Calculated properties

## Al12Co2Ni [C2/m]
vdW-DF2 results
remark: doubtful: it includes the strain energy of another functional's geometry
excess enthalpy over a mechanical mixture of Cmmm Al4Co and Cmmm Al4Ni: 20.94 meV/atom